{"formula": "Sn4SSe3", "sg": "Pmm2", "case": "on the lattice of Zn4SSe3", "xc": "rev-vdW-DF2", "electronic DOS in a window of about ±0.2 eV centered on the Fermi energy [states/eV per atom]": 0.409}
{"formula": "C40 TaSi2", "sg": "P6422", "case": "+3% uniaxial strain along [1-100], other dimensions held", "xc": "PBE", "electronic DOS in a window of about ±0.2 eV centered on the Fermi energy [states/eV per atom]": 0.344}
{"formula": "MoP", "sg": "P-6m2", "case": "at 2.5 GPa", "xc": "TPSS", "electronic DOS in a window of about ±0.2 eV centered on the Fermi energy [states/eV per atom]": 0.375, "average Fermi velocity [10⁵ m/s]": 6.410}
{"formula": "NbHf2MoC4", "sg": "Cmm2, #35", "xc": "PBEsol", "electronic DOS in a window of about ±0.2 eV centered on the Fermi energy [states/eV per atom]": 0.699}
{"formula": "Ag7In3", "sg": "C2", "xc": "PBE+D3(BJ)", "electronic DOS in a window of about ±0.2 eV centered on the Fermi energy [states/eV per atom]": 0.265}
{"formula": "Cu3Au-type PdCu3", "case": "(001) in-plane biaxial strain of +2%, no out-of-plane cell relaxation", "xc": "WC+SOC", "electronic DOS in a window of about ±0.2 eV centered on the Fermi energy [states/eV per atom]": 0.388, "average Fermi velocity [10⁵ m/s]": 6.712}
{"formula": "Pt3Te2", "case": "sheet, -1% biaxial strain in its plane", "xc": "revPBE", "remark": "doubtful", "electronic DOS in a window of about ±0.2 eV centered on the Fermi energy [states/eV per atom]": 0.345}
{"formula": "lepidocrocite (HFeO2)", "sg": "Cmcm, #63", "xc": "WC", "remark": "not the ground state", "electronic DOS in a window of about ±0.2 eV centered on the Fermi energy [states/eV per atom]": 0.764, "spin polarisation in the vicinity of the Fermi level [%]": -33.61, "maximum spin magnetic moment on a single atom [μB]": 3.579, "measured": "HFeO2 (α (goethite), Pnma): ordered moment 4 μB (for Fe)"}
{"formula": "Sc2Bi2Te3", "sg": "R-3m", "xc": "PBE+D3(BJ)", "electronic DOS in a window of about ±0.2 eV centered on the Fermi energy [states/eV per atom]": 1.045}
{"formula": "In2NAs", "sg": "R3m, #160", "case": "-1% uniaxial strain parallel to [0001]", "xc": "LDA", "electronic DOS in a window of about ±0.2 eV centered on the Fermi energy [states/eV per atom]": 0.140}
{"formula": "TaVN2", "sg": "P-6m2, #187", "case": "6 GPa", "xc": "LDA", "electronic DOS in a window of about ±0.2 eV centered on the Fermi energy [states/eV per atom]": 0.111}
{"formula": "hexagonal close-packed Ni", "xc": "LDA", "electronic DOS in a window of about ±0.2 eV centered on the Fermi energy [states/eV per atom]": 1.927, "spin polarisation in the vicinity of the Fermi level [%]": -81.59, "maximum spin magnetic moment on a single atom [μB]": 0.605, "measured": "Ni (fcc, Fm-3m): ordered moment 0.6 μB (for Ni, 0 K, neutron diffraction)"}
{"formula": "BiAlO3", "sg": "Pmm2, #25", "case": "12 GPa", "xc": "LAK", "electronic DOS in a window of about ±0.2 eV centered on the Fermi energy [states/eV per atom]": 0.332}
{"formula": "PbGeAs2", "sg": "R3m, #160", "xc": "PBEsol+D3(BJ)", "electronic DOS in a window of about ±0.2 eV centered on the Fermi energy [states/eV per atom]": 0.407}
{"formula": "Pb4GeSn3", "sg": "P2", "case": "+2% uniaxial strain along [001]", "xc": "LDA", "electronic DOS in a window of about ±0.2 eV centered on the Fermi energy [states/eV per atom]": 0.124, "strain-induced change in total energy [meV/atom]": 1.576, "uniaxial normal stress (compression negative) [GPa]": 0.811}
{"formula": "WMoIrPt", "sg": "Pmm2", "case": "+2% uniaxial strain along [001]", "xc": "r2SCAN", "electronic DOS in a window of about ±0.2 eV centered on the Fermi energy [states/eV per atom]": 0.483, "average Fermi velocity [10⁵ m/s]": 5.659, "uniaxial normal stress (compression negative) [GPa]": 8.966}